Q: What does HSE06 hybrid DFT give for the N(i)–F(O) center in monoclinic hafnium(IV) oxide (charge +1, spin 1/2, on the O site with 3 Hf at a mean 2.08 Å, about C1 symmetry, nucleus: O with 3 Hf at 2.04 to 2.14 Å, 2.5 Å from the atom with the most spin) (remark: this charge is never the stable one)?
A: The isotropic ¹⁷O hyperfine constant A_iso is -15.2 MHz, the ¹⁷O dipolar hyperfine coupling T (A∥ = a_iso + 2T) is -9.11 MHz, the site spin magnetisation (Voronoi-cell integration) is 0.051 electrons, the PAW-sphere s spin population of the atom is 0.002 electrons and the atomic p spin population ρ_p (PAW sphere) is 0.044 electrons.

Q: What does transition-state theory on rev-vdW-DF2//r²SCAN+rVV10 give for the reaction [C4H4N]* + MoCl5 → Cl* + [C4H4N]MoCl4 at a full inhibitor layer of pyrrole (bound by pyrrole + OH* → C4H4N* + H2O; 2.7 per nm²), less one molecule per cell, on non-crystalline Al2O3 with 7.2 surface OH groups per square nanometer (1.11 nm² cell, gas at 10 Pa) (remark: not checked against measurements; from a constrained structure, not a true saddle; one patch of a glass that a learned potential made; the slab has a lower form; with estimated vibrations)?
A: The activation energy for reaction out of the adsorbed state from the Arrhenius equation at 400 °C is 0.69 eV, the common logarithm of the forward reaction rate coefficient (per second, from the adsorbed state) at 400 °C is 8.1 and the log10 of the reaction probability per impingement at T = 400 °C is 0.0.

Q: What does HSE06 hybrid DFT give for vacancy-compensated Ba-doped Pca2₁ Hf0.75Zr0.25O2, Ba on 3.12% of cation sites and vacancies on 1.56% of O sites (stress-free, one quasi-random Hf23Zr8BaO63 cell) (remark: not checked against measurements)?
A: The theoretical bandgap energy (counting any defect levels) is 5.40 eV.

Task: estimate the r²SCAN with semicore states result for an In atom (bonded to 5 O at 1.99 to 2.35 Å) in underdense amorphous InGaZnO4 of density 5.24 g/cm³ (defect-free, quenched sample 4) (remark: such values missed their lab check, which had only other elements; a learned potential made the glass; the sign means little, as η is near 1).
Answer: C_Q (e²qQ/h) of ¹¹⁵In -233 MHz

Task: estimate the LAK ΔSCF on r²SCAN geometries result for a Zn atom (neighbours O at 2.01, 2.03 and 2.07 Å; H at 1.65 Å; nearest metal Zn at 2.63 Å; 1.65 Å from the defect) at an O vacancy holding one H (charge -1; as H on metal; the missing O was bonded to 1 In and 2 Zn; nearest metals Zn at 1.9 Å, Zn at 2.3 Å, Zn at 2.9 Å, In at 2.9 Å and Zn at 3.3 Å) in amorphous oxide with a metal composition of In:Ga:Zn = 1:1:2 (remark: not checked against measurements; a learned potential made the glass; it may ionize in a larger cell; metals trap two of the electrons, and in HSE06 such forms are almost never as stable as charge +1; includes a lasting rearrangement of the glass; without the cell's charged background, about 0.2 eV higher per unit of positive charge).
Answer: ΔE_B(Zn 2p) with respect to the pristine-film Zn average 0.49 eV

Task: estimate the RPBE-D3(0) on r²SCAN+rVV10 geometries result for one Br atom on free-standing graphene with a six-atom hole (one ring) whose 6 rim atoms are replaced by O (remark: r2SCAN+rVV10 missed the one such barrier measured; the atom probably desorbs more easily than it passes; partly strain, at r2SCAN+rVV10's lattice constant).
Answer: barrier height for translocation through the sheet starting from where it lands 1.58 eV

Task: estimate the HSE06 ΔSCF on r²SCAN geometries result for an In atom (neighbours O at 2.14, 2.15, 2.21, 2.24, 2.28 and 2.31 Å; nearest metal Zn at 3.14 Å; 2.59 Å from the defect) at interstitial H (charge +1; as a hydroxyl; nearest metals Zn at 2.5 Å, In at 2.6 Å, In at 2.6 Å, Zn at 2.6 Å and Zn at 2.9 Å) in amorphous ternary oxide containing indium and zinc in a mole ratio of 1 to 1 (remark: not checked against measurements; a learned potential made the glass; includes a lasting rearrangement of the glass; without the cell's charged background, about 0.2 eV higher per unit of positive charge).
Answer: ΔE_B(In 3d) with respect to the pristine-film In average 0.40 eV

Q: What does optB88-vdW//rev-vdW-DF2 give for CHC(O)CF2O(ads) → CHC(CF2)O(ads) + O(ads) on the Cu(111) surface (remark: the same calculation in rev-vdW-DF2 missed its lab check)?
A: The forward barrier E_a,fwd, referenced to the adsorbed reactant is 1.50 eV.

Task: estimate the scalar-relativistic CCSD(T) result for a pair of neutral Sr and W atoms in vacuum (lowest electronic state found, spin-unrestricted) (remark: unlike r2SCAN's).
Answer: net number of unpaired spins at a separation of 1.5 Å 2, net number of unpaired spins at a separation of 1.6 Å 2, net number of unpaired spins at a separation of 1.8 Å 2, net number of unpaired spins at a separation of 2 Å 2 and net number of unpaired spins at a separation of 2.4 Å 6

Q: What does B2GP-PLYP-D3(BJ)//ωB97X-D3(BJ) give for the gas-phase dissociative ionization e⁻ + HfH(vinyl)3 → Hf(vinyl)3 + H⁺ + 2 e⁻ (remark: not checked against measurements)?
A: The thermochemical onset at 0 K is 16.88 eV.

Q: What does a collision-limit estimate on r²SCAN-D4//PBE0-D3(BJ) give for the gas-phase reaction W(CO)5(NH3) → W(CO)5 + NH3 (remark: not checked against measurements)?
A: The upper limit of log10 k∞ (k∞ in s⁻¹) at 200 °C is 2.3, the upper limit of log10 k∞ (k∞ in s⁻¹) at 300 °C is 5.0 and the upper limit of log10 k∞ (k∞ in s⁻¹) at 400 °C is 6.8.

Q: What does RPBE ΔSCF on r²SCAN+rVV10 geometries give for a Cl atom (bonded to Si of the surface; one of 2 alike) of reacted WCl5 (split into Cl2W (on Co and Si), 2 × Cl (on Si) and Cl (on Co and Si)) on (111)-oriented CoSi2 with a bare surface ending in the atomic planes Si, Co, Si (coverage 0.91 per nm²) (remark: its lab check passed, but had no case like this; other products may be lower)?
A: The Cl 2p3/2 core-level binding energy relative to E_F (calibrated against one experimental peak) is 198.25 eV.

Q: What does ωB97M(2)//PBE0-D3(BJ) give for the gas-phase reaction Zr(MeCp)(NMe2)3 → Zr(MeCp)(NMe2)2 + NMe2 (remark: not checked against measurements)?
A: The DH_298 (bond dissociation enthalpy) is 353.1 kJ/mol.

Q: What does optB88-vdW//rev-vdW-DF2 give for the reaction Ta(N(CH3)2)* + H* → Ta* + HN(CH3)2* on Al-terminated Al3Ta(110) (remark: this method puts whole depositions too far uphill)?
A: The reaction energy with each species adsorbed separately is 0.43 eV.

Q: What does HSE06 on r²SCAN geometries give for a Ga atom (bonded to 4 O; to 5 O without the defect; 2.08 Å from the defect) at an O vacancy holding one H (charge -1; as H on metal; the missing O was bonded to 3 Ga; nearest metals Ga at 1.6 Å, In at 1.8 Å, Ga at 2.1 Å, Ga at 3.1 Å and Ga at 3.4 Å) in amorphous ternary oxide containing indium and gallium in a mole ratio of 1 to 5 (remark: such values missed their lab check; a learned potential made the glass; metals trap two of the electrons, and in HSE06 such forms are almost never as stable as charge +1)?
A: The gallium-71 quadrupolar coupling C_Q is -14.6 MHz.

Task: estimate the PBEsol on HSE06 geometries result for the point defect Ga(Hf) in HfZrO4 (hafnium zirconate) (Pc, No. 7) (polar orthorhombic phase, Hf and Zr in alternate (001) planes, charge 0, spin 1/2, about C1 symmetry, nucleus: O with 1 Hf at 2.03 Å, 1 Ga at 2.05 Å and 1 Zr at 2.15 Å, 2.55 Å from the atom with the most spin) (remark: a lower, rearranged state exists).
Answer: isotropic ¹⁷O hyperfine constant A_iso -10.1 MHz, ¹⁷O dipolar hyperfine coupling T (A∥ = a_iso + 2T) -22.0 MHz, ¹⁷O NQCC -1.92 MHz and site spin magnetisation (Voronoi-cell integration) 0.141 electrons

Q: What does transition-state theory with Eckart tunneling on r²SCAN-D4//ωB97X-D3(BJ) give for the gas-phase oxidative addition Ru(CO)4 + SiH2Cl2 → Ru(SiH2Cl)Cl(CO)4 (remark: the same calculation in ωB97M-V missed its lab check on rates; overstated, as the saddle lies below the reactants; may be far slower at low pressure)?
A: The log10 k at 100 °C (high-pressure limit, k in cm³ molecule⁻¹ s⁻¹) is -15.7, the log10 k at 200 °C (high-pressure limit, k in cm³ molecule⁻¹ s⁻¹) is -15.6, the log10 k at 300 °C (high-pressure limit, k in cm³ molecule⁻¹ s⁻¹) is -15.5 and the log10 k at 400 °C (high-pressure limit, k in cm³ molecule⁻¹ s⁻¹) is -15.5.

Task: estimate the r2SCAN meta-GGA result for an O atom (bonded to 2 Ga and 1 Zn; 3.86 Å from the defect) at an O vacancy holding one H (charge -1; as H on metal; the missing O was bonded to 1 In and 2 Ga; nearest metals Ga at 1.5 Å, Ga at 1.7 Å, In at 2.7 Å, Zn at 3.1 Å and In at 3.5 Å) in amorphous In-Ga-Zn oxide (In:Ga:Zn = 1:3:2) (remark: such values missed their lab check; a learned potential made the glass; metals trap two of the electrons, and in HSE06 such forms are almost never as stable as charge +1).
Answer: C_Q (e²qQ/h) of ¹⁷O 5.11 MHz and quadrupolar asymmetry 0.49

Q: What does rev-vdW-DF2//r²SCAN+rVV10 give for the reaction O-H* + Ru(dmbd)(CO)3 → O-Ru(CO)3(dmbd·H)* (Ru(dmbd)(CO)3 = tricarbonyl(2,3-dimethylbutadiene)ruthenium) at a full inhibitor layer of butylphosphonic acid (bound by BuPO3H2 + OH* → PC4H10O3* + H2O; 3.4 per nm²), less one molecule per cell, on non-crystalline SiO2 with 4.1 surface OH groups per square nanometer (1.45 nm² cell) (remark: not checked against measurements; one patch of a glass that a learned potential made; the slab has a lower form)?
A: The ΔE_rxn (separated reactants → adsorbed products) is 0.48 eV.

Q: What does r²SCAN with HSE06 band edges give for the point defect Mn(i) in anatase (titanium(IV) oxide) (in the growth that favours it most, with chemical potentials relative to the elements of -0.32 eV for Mn) (remark: a lower state may be missing; the defect may not keep this charge in a larger cell; an unsure finite-size correction; not checked against measurements)?
A: The E_form at the VBM (q = +7) is -11.32 eV.

Q: What does r²SCAN + SOC + Boltzmann transport with a constant mean free path give for BaPt2 (Fd-3m) (r2SCAN structure) (remark: not checked against measurements)?
A: The three-axis average of the transverse orbital MR at a field-mean free path product of 100 T nm is 1.1 %, the three-axis average of the transverse orbital MR at a field-mean free path product of 1000 T nm is 77 %, the longitudinal orbital MR (three-axis average, field × mean free path = 100 T nm) is 0.44 % and the longitudinal orbital MR (three-axis average, field × mean free path = 1000 T nm) is 19 %.

Q: What does r2SCAN meta-GGA give for an O atom (bonded to 1 Ga and 3 Zn; 2.84 Å from the defect) at an O vacancy (charge 0; the missing O was bonded to 1 In and 3 Zn; nearest metals Zn at 1.5 Å, Zn at 1.7 Å, Zn at 1.8 Å, In at 2.3 Å and Zn at 3.3 Å) in amorphous oxide with a metal composition of In:Ga:Zn = 1:1:4 (remark: such values missed their lab check; a learned potential made the glass)?
A: The C_Q (e²qQ/h) of ¹⁷O is -2.80 MHz and the quadrupolar asymmetry is 0.88.

Q: What does rev-vdW-DF2 give for NbCp(CO)4 adsorbed on Si-terminated NbSi2(10-12) precovered with 15.6 Nb per nm² (2.05 nm² cell) (remark: this method missed its lab check on clean surfaces; the surface itself rearranges; it may split as it lands)?
A: The adsorption energy E_ads (negative = bound) is -9.05 eV.

Task: estimate the LAK on r²SCAN geometries result for a Ga atom (bonded to 4 O; 3.67 Å from the defect) at interstitial H (charge -1; as H on metal; nearest metals Zn at 1.8 Å, In at 1.8 Å, Ga at 2.5 Å, Ga at 3.1 Å and In at 3.2 Å) in amorphous oxide with a metal composition of In:Ga:Zn = 2:2:1 (remark: such values missed their lab check; a learned potential made the glass; usually not the lowest form at this charge).
Answer: gallium-71 quadrupolar coupling C_Q 13.6 MHz